Computed values

CoMgO$_{4}$Pd in Imma by r2SCAN+U -> theoretical smallest direct gap 0.29 eV
Na2Cd3(P2O7)2 in P-1 by DFT-r2SCAN -> sodium electric field gradient (V$_{zz}$) -1.26 ×10²¹ V/m², EFG asymmetry parameter η at the Na site 0.58, magnitude of C$_{Q}$(Na) 3.17 MHz, max. NQR freq. (Na) 1.67 MHz